DFT results

| Compound | Symmetry | System | Functional | Remark | Result |
|---|---|---|---|---|---|
| gas-phase reaction NbCl3 → NbCl2 + Cl | - | - | a collision-limit estimate on PBE0-D3(BJ) | not checked against measurements | log10 of an upper bound on the high-pressure rate constant in s⁻¹ (200 °C) -30.0; log10 of an upper bound on the high-pressure rate constant in s⁻¹ (300 °C) -22.0; log10 of an upper bound on the high-pressure rate constant in s⁻¹ (400 °C) -16.3 |
| transition state 3 in the aqueous-phase In–Sb scission of the InSb model cluster In(OH)₂(H₂O)-SbH₂ by H₃PO₄ | - | 3 further explicit waters, etchant at 1 mol/L, a path on which the metal first binds the new group; at this point: In-Sb breaks | ωB97M-V/SMD//B3LYP-D4 | - | In-Sb Wiberg bond order (bond to the leaving group) 0.15; intrinsic atomic orbital charge on the central In 1.57 e; intrinsic atomic orbital charge on the leaving Sb 0.40 e |
| amorphous In-Ga-Zn oxide (In:Ga:Zn = 4:1:1) | - | O atom (bonded to 3 In; to 4 In without the defect; 2.56 Å from the defect) at an O vacancy holding one H (charge -1; as H on metal; the missing O was bonded to 3 In and 1 Ga; nearest metals In at 2.2 Å, In at 2.2 Å, Ga at 2.6 Å, In at 2.9 Å and In at 3.0 Å) | HSE06 on r²SCAN geometries | such values missed their lab check; a learned potential made the glass; metals trap two of the electrons, and in HSE06 such forms are almost never as stable as charge +1; includes a lasting rearrangement of the glass | quadrupole coupling C_Q of ¹⁷O 3.68 MHz |
| ScSi | Cmcm | 0.2 at% Si above stoichiometry | r²SCAN + dilute-defect thermodynamics | this method missed its lab check on diffusion in compounds | effective activation energy at 300 °C of diffusion by the Sc vacancy, formation plus migration (along a) 2.87 eV; effective activation energy at 300 °C of diffusion by the Sc antisite-vacancy pair, formation plus migration (along a) 12.80 eV; effective activation energy at 300 °C of diffusion by the Sc interstitial, formation plus migration (along a) 8.08 eV; effective activation energy at 300 °C of diffusion by the Si interstitial, formation plus migration (along a) 3.33 eV |
| amorphous MoO₃ slab with a surface OH density of 4.1 per nm², modeling the native oxide on molybdenum | - | reaction [C2H5O]* + MoCl5 → Cl* + [C2H5O]MoCl4 at a full inhibitor layer of ethanol (bound by EtOH + OH* → C2H5O* + H2O; 3.4 per nm²), in-plane cell area 1.46 nm², pressure of the gas 10 Pa | transition-state theory on HSE06-D3(BJ)//r²SCAN+rVV10 | not checked against measurements; from a constrained structure, not a true saddle; in the adsorbed product the ligand only bridges to the surface; one patch of a glass that a learned potential made; the products lie above the transition state; with estimated vibrations | log10 of the net rate per site in s⁻¹, ignoring competing reactions (250 °C) 4.1; log10 of the net rate per site in s⁻¹, ignoring competing reactions (400 °C) 4.0; log10 of the net rate per site in s⁻¹, ignoring competing reactions (550 °C) 3.5 |
| Ti in place of one Ni atom in the top plane of the ferromagnetic Ni(111) surface | - | - | rev-vdW-DF2 | - | height of Ti above the clean surface's top atoms 0.13 Å; displacement of Ti from the lattice site 0.13 Å; distance from Ti to the nearest Ni 2.48 Å; Bader charge of Ti 1.22 e; change in the slab's magnetic moment -3.6 μB; largest displacement of a host atom 0.04 Å |
| 2H-MoSe₂ | - | In_Mo | r²SCAN+rVV10 with HSE06 band edges | a charge may not be stable; this method missed its lab check | transition level above valence band (-1/-2) 1.10 eV; transition level below conduction band (-1/-2) 0.29 eV |
| bare TiN(100) | - | MoCl5 adsorbed on a full inhibitor layer of benzenethiol (bound by PhSH → C6H5S* + ½ H2; 2.8 per nm²), less one molecule per cell,, 1.78 nm² cell | transition-state theory on rev-vdW-DF2//r²SCAN+rVV10 | not checked against measurements; the inhibitors move aside, over an unknown barrier; with estimated vibrations | Arrhenius activation energy of molecular desorption (400 °C) 4.71 eV; log10 of the rate constant of molecular desorption in s⁻¹ (250 °C) -26.1; log10 of the rate constant of molecular desorption in s⁻¹ (400 °C) -16.0; log10 of the rate constant of molecular desorption in s⁻¹ (550 °C) -9.6 |
| hydrogenated amorphous silicon carbonitride (SiCN:H) with 21% H (modelled as Si46N32C26H28) | - | one N2 molecule, at one cell's bottleneck, in a ring of 11 Si, 5 C and 6 N atoms, centred 1.77 Å from the nearest atom of the undisturbed glass, closest contact N to H 2.08 Å | PBE0-D3(BJ) on r²SCAN+rVV10 geometries | not checked against measurements; the glass is a bond-switching model; for the intact gas, which may also react with the glass; the top is approximate, as no saddle converged | barrier to permeation (highest point of the easiest path through the glass, relative to the free gas) 0.58 eV |
| interstitial hydrogen in amorphous gallium zinc oxide (Ga:Zn = 2:1) | - | site average | HISS | a learned potential made the glass; not checked against measurements; in r2SCAN it would probably ionise first at some sites | lowest single-hop barrier (charge -1, H moves among the metals) 0.89 eV |
| clean (110)-oriented NiAl surface | - | reacted F2 (split into 2 × F (on Al)), at a coverage of 1.08/nm² | r²SCAN on r²SCAN+rVV10 geometries | other products may be lower | work function with the adsorbate 4.92 eV |
| amorphous In-Ga-Zn oxide (In:Ga:Zn = 2:1:2) | - | O atom (neighbours Zn at 1.94 Å (which has 4 O), Ga at 1.96 Å (5 O), Zn at 2.03 Å (6 O), Zn at 2.07 Å (5 O)), defect-free, quenched sample 3 | HSE06 ΔSCF on r²SCAN geometries | not checked against measurements; a learned potential made the glass | core-level O 1s binding-energy shift (relative to its element's mean in the defect-free film) -0.19 eV |
| Ag | - | Co_Ag–V_Ag complex, at the global minimum of its migration energy profile | RPBE | a rival form or path lies close; the same calculation in PBEsol missed its lab check | relaxation volume -10.6 Å³ |
| amorphous InGaZnO₄ generated with a cooling rate of 3 K/ps | - | Zn atom (bonded to 4 O at 1.87 to 2.14 Å), defect-free quenched configuration #4 | r²SCAN with semicore states | such values missed their lab check; a learned potential made the glass | quadrupole coupling C_Q of ⁶⁷Zn -26.0 MHz |
| GeCl₄/Mo(110), clean surface | - | coverage 0.89 per nm², reacted: split into Ge (on Mo) and 4 × Cl (on Mo), 4 Ge-Cl bonds opened | vdW-DF2 | - | shortest bond from adsorbate Ge to surface Mo 2.58 Å |
| Σ41 (540)[001] symmetric tilt grain boundary in fcc Cu | - | - | RPBE | not checked against measurements; a lower structure may exist; may depend on the cell's size | work of separation 2.29 J/m² |
| HfO₂ (Pca2₁) doped with Ce at 6.25% of the cation sublattice | - | (111)-oriented film at -3% epitaxial strain, biaxial, one Hf₃₀Ce₂O₆₄ special quasirandom structure, uniform switching through the Pbcm phase, oxygen ions passing through the cation planes | r²SCAN+rVV10 | - | volume per cation site (at the transition state) 31.93 Å³; calculated band gap (at the transition state) 2.37 eV |
| wurtzite GaN | P63mc | Sn on Ga's site next to interstitial H, charge 0, atom: N with 4 Ga at 1.92 to 1.97 Å, 2.3 Å from the defect | HSE06 ΔSCF on r²SCAN geometries | such values missed their lab check | core-level N 1s binding-energy shift (relative to the perfect crystal) -0.28 eV |
| aqueous-phase [In(CH₃N₅)(OH)(H₂O)₄]2+ | - | octahedral, singlet, ligand bound by 1 ring N, protonated at ring N; ligand, in any protonation state: 5-aminotetrazolate | ωB97M-V/SMD//B3LYP-D4 with no outer waters | - | Wiberg bond order from In to the ligand's ring N 0.38; Wiberg bond order from In to hydroxide 0.56; lowest Wiberg bond order from In to water 0.28; highest Wiberg bond order from In to water 0.29 |
| tetragonal ZrO₂ (P42/nmc) whose cation sites are 6.25% Gd and 3.12% Ce and whose O sites are 1.56% vacant for charge compensation | - | cell and ions relaxed to zero stress, single Zr₂₉Gd₂CeO₆₃ SQS cell | DFT-r2SCAN | the same calculation in r2SCAN+rVV10 missed its lab check | mean static permittivity (at fixed strain) 45.0; lowest principal static permittivity (at fixed strain) 22.5; middle principal static permittivity (at fixed strain) 54.0; highest principal static permittivity (at fixed strain) 58.6 |
| bixbyite In₂O₃ | - | Oᵢ, charge +2, C1 symmetry, local vibrational mode: the 2nd highest of 2, an asymmetric O-O-O stretch | DFT-r2SCAN | - | share of the mode's kinetic energy (on the defect's O) 0.56; share of the mode's kinetic energy (on an O 1.46 Å from the defect's O) 0.25; share of the mode's kinetic energy (on an O 1.44 Å from the defect's O) 0.18; angle of the motion from a ⟨110⟩ direction (for the defect's O) 8 degrees |
| wurtzite GaN with Zn on 12.5% of the cation sites and W on 4.17% of the cation sites | - | stress-free, one quasi-random Ga40Zn6W2N48 cell | DFT-PBEsol | not checked against measurements | static permittivity perpendicular to c (at fixed strain) 11.55; static permittivity along c (at fixed strain) 13.54 |
| ZrI⁻ + Cl dissociation channel of electron attachment to an isolated ZrClI molecule | - | - | r²SCAN-D4//ωB97X-D3(BJ) | not checked against measurements | thermochemical threshold energy at 0 K 4.25 eV |
| Al(CH3CH(CH2)CH3)2Cp adsorbed on Al-terminated Al3Ta(110) | - | - | optB88-vdW//rev-vdW-DF2 | the same calculation in rev-vdW-DF2 missed its lab check on binding energies; some starts fell apart, so it may be short-lived | harmonic free energy of adsorption at 10 Pa (200 °C) 0.39 eV; harmonic free energy of adsorption at 10 Pa (300 °C) 0.71 eV; harmonic free energy of adsorption at 10 Pa (400 °C) 1.02 eV |